Calculations on TiZrCrN3 (titanium zirconium chromium nitride) (space group No. 107) with GGA-PBE yield a volume per atom of 10 Å^3/atom. With r²SCAN, we obtain for NbScPS2 (space group No. 160) ((0001) biaxial strain, ε = -1.5%) an electronic DOS in a window of about ±0.2 eV centered on the Fermi energy of 0.402 states/eV per atom. Calculations on RuCo (space group C2/m) with GGA-PBE yield a volume per atom of 12 Å^3/atom. With GGA-PBE, we obtain for Ba2AlTaO6 (space group Fm-3m) (started as R-3) a calculated bandgap energy of 3.7 eV.